Simulation summary

PET-OMat-S (machine-learned potential) gives Al3 Cu1 Li1 Ni1 Y3 in No. 190 a volume per atom of 19 Å^3/atom.
DFT (LDA) predicts that a zirconium-on-hafnium substitution (ZrHf) (7-fold site) in Ag1 Hf5 Sn3 in No. 193 (substitution level 1/20) (remark: doubtful: it includes the strain energy of another functional's geometry) has a substitutional energy of -0.3 eV.